Computed values

We ran r2SCAN meta-GGA on the Ru_Sc substitutional defect at the coincidence interface between Al3Sc(111) and O-terminated SiO2(0001) (α-quartz) (area per solute 0.87 nm², supercell with 3:4 surface cells, rotation angle 30°, in-plane strains in SiO2 of 1.7% and 1.7%) (remark: this method missed its lab check; an idealized interface, with no sites tried inside the SiO2; the partner has distorted; a lower structure may exist; the conductor would break within itself first; the fracture surfaces are metastable; the bare oxygen-rich face may have a lower form) and found that its Rice-Wang change in the work of separation per solute atom (negative if embrittling) (solute on the Al3Sc fracture surface) is -0.47 eV and its change in the work of separation per area (solute on the Al3Sc fracture surface) is -0.09 J/m².
We ran RPBE on bcc Mo Σ3 (111)[1-10] symmetric tilt grain boundary containing Li solute (Γ = 1/0.69 atoms/nm²) (remark: only its sign in r2SCAN was checked against measurements) and found that its Rice-Wang change in the work of separation per solute atom (negative if embrittling) (solute at its most stable site on either fracture surface) is -1.46 eV.
When In at the Σ7 (111) twist grain boundary in fcc Cu (one solute atom per 1.16 nm²) is calculated with RPBE (remark: only its sign in r2SCAN was checked against measurements), the Rice-Wang change in the work of separation per solute atom (negative if embrittling) (solute at its most stable site on either fracture surface) is -0.81 eV.
We ran r2SCAN meta-GGA on Ti on the Ni sublattice at the Σ5 (210)[001] symmetric tilt GB of NiSi2 with the fluorite structure (Γ = 1/1.30 atoms/nm²) (remark: not checked against measurements; the cut leaves faces that lie above the crystal's plain ones) and found that its Rice-Wang change in the work of separation per solute atom (negative if embrittling) (solute left where the cleavage finds it) is 0.29 eV, its change in the work of separation per area (solute left where the cleavage finds it) is 0.04 J/m² and its free-surface segregation energy from its most stable form, off the lattice sites beside an empty Ni site, in bulk NiSi2 (negative if bound) (solute left where the cleavage finds it) is -1.75 eV.
When Ni at the Σ7 (321)[-111] symmetric tilt grain boundary in fcc Rh (one solute atom per 0.81 nm²) is calculated with r2SCAN meta-GGA (remark: only its sign was checked against measurements; the host has moments that may be an artifact), the Rice-Wang change in the work of separation per solute atom (negative if embrittling) (solute at its most stable site on either fracture surface) is -0.19 eV and the change in the work of separation per area (solute at its most stable site on either fracture surface) is -0.04 J/m².
We ran DFT (PBEsol) on the fcc Al Σ13 (510)[001] symmetric tilt grain boundary containing Mg (Γ = 1/1.22 atoms/nm²) (remark: only its sign in r2SCAN was checked against measurements) and found that its Rice-Wang change in the work of separation per solute atom (negative if embrittling) (solute at its most stable site on either fracture surface) is 0.17 eV.
When P at the coincidence interface of Mo(110) with two sheets of graphene (one solute atom per 1.12 nm², matched at 16:22 surface cells, rotated by 6.2°, graphene strained by -0.1% and -2.6%) is calculated with rev-vdW-DF2 (remark: the same calculation in r2SCAN missed its lab check; an idealized interface, with no sites tried inside the graphene), the Rice-Wang change in the work of separation per solute atom (negative if embrittling) (solute on the graphene fracture surface) is 5.24 eV.
We ran RPBE on As substituting for Si at the coincidence interface of Pnma NiSi(010) with Ta-terminated WC-type TaN(0001) (area per solute 1.42 nm², supercell with 5:19 surface cells, rotation angle 7.4°, in-plane strains in TaN of 3.5% and -3%) (remark: the same calculation in r2SCAN missed its lab check; an idealized interface, with no sites tried inside the TaN; the conductor would break within itself first) and found that its Rice-Wang change in the work of separation per solute atom (negative if embrittling) (solute on the NiSi fracture surface) is -1.05 eV.
When W at the coincidence-site interface formed by joining Cu(111) to Ti(0001) (A = 0.66 nm² per solute, coincidence lattice of 4:3 surface meshes, azimuthal rotation 30°, Ti strained by -0.6% and -0.6%) is calculated with DFT (PBEsol) (remark: the same calculation in r2SCAN missed its lab check; an idealized interface, with no sites tried inside the Ti; the conductor would break within itself first), the Rice-Wang change in the work of separation per solute atom (negative if embrittling) (solute on the Ti fracture surface) is 1.27 eV.
When Si at the coincidence-site interface formed by joining Rh(111) to Ti(0001) (A = 1.00 nm² per solute, coincidence lattice of 16:13 surface meshes, azimuthal rotation 13.9°, Ti strained by 1.6% and 1.6%) is calculated with r2SCAN meta-GGA (remark: this method missed its lab check; an idealized interface, with no sites tried inside the Ti; a lower structure may exist; the conductor would break within itself first), the Rice-Wang change in the work of separation per solute atom (negative if embrittling) (solute on the Ti fracture surface) is 1.14 eV and the change in the work of separation per area (solute on the Ti fracture surface) is 0.18 J/m².
We ran RPBE on Mg_Si at the (114)[1-10] symmetric tilt grain boundary in C11b WSi2 (Γ = 1/0.82 atoms/nm²) (remark: not checked against measurements) and found that its Rice-Wang change in the work of separation per solute atom (negative if embrittling) (solute at its most stable site on either fracture surface) is -0.82 eV.
We ran r2SCAN meta-GGA on chlorine at the coincidence-lattice interface between Ru(0001) and the N-terminated (0001) face of WC-type TaN (area per solute 1.01 nm², supercell with 16:13 surface cells, rotation angle 13.9°, in-plane strains in TaN of 2.2% and 2.2%) (remark: this method missed its lab check; an idealized interface, with no sites tried inside the TaN; the fracture surfaces are metastable) and found that its Rice-Wang change in the work of separation per solute atom (negative if embrittling) (solute on the TaN fracture surface) is -5.21 eV and its change in the work of separation per area (solute on the TaN fracture surface) is -0.82 J/m².
When Ru at the Σ5 symmetric tilt grain boundary with [001] tilt axis and (210) GB plane in bcc W (Γ = 1/0.90 atoms/nm²) is calculated with DFT (PBEsol) (remark: only its sign in r2SCAN was checked against measurements), the Rice-Wang change in the work of separation per solute atom (negative if embrittling) (solute at its most stable site on either fracture surface) is -0.23 eV.
We ran rev-vdW-DF2 on Mg at the Rh(111)/bilayer graphene coincidence interface (one solute atom per 0.81 nm², matched at 13:16 surface cells, rotated by 13.9°, graphene strained by -1.6% and -1.6%) (remark: the same calculation in r2SCAN missed its lab check; an idealized interface, with no sites tried inside the graphene) and found that its Rice-Wang change in the work of separation per solute atom (negative if embrittling) (solute on the Rh fracture surface) is -0.12 eV.
When Co at the Σ3 (111)[1-10] symmetric tilt grain boundary in fcc Ir (one solute atom per 0.77 nm²) is calculated with DFT (PBEsol) (remark: only its sign in r2SCAN was checked against measurements), the Rice-Wang change in the work of separation per solute atom (negative if embrittling) (solute left where the cleavage finds it) is 0.23 eV.
We ran RPBE+D4 on Si at the coherent interface of Cu(111) with two sheets of h-BN (one solute atom per 0.66 nm², matched at 1:1 surface cells, rotated by 0°, BN strained by 0.7% and 0.7%) (remark: the same calculation in r2SCAN missed its lab check; an idealized interface, with no sites tried inside the BN; includes a transfer of charge that parted faces wouldn't have) and found that its Rice-Wang change in the work of separation per solute atom (negative if embrittling) (solute on the BN fracture surface) is 4.79 eV.
We ran r2SCAN meta-GGA on substitution of Si by Mo at the coincidence interface formed by the Si-terminated (111) surface of CoSi2 and the (0001) surface of Ru (A = 0.86 nm² per solute, coincidence lattice of 7:13 surface meshes, azimuthal rotation 5.2°, Ru strained by 2% and 2%) (remark: this method missed its lab check; an idealized interface, with no sites tried inside the Ru; the conductor would break within itself first) and found that its Rice-Wang change in the work of separation per solute atom (negative if embrittling) (solute on the Ru fracture surface) is 2.29 eV and its change in the work of separation per area (solute on the Ru fracture surface) is 0.43 J/m².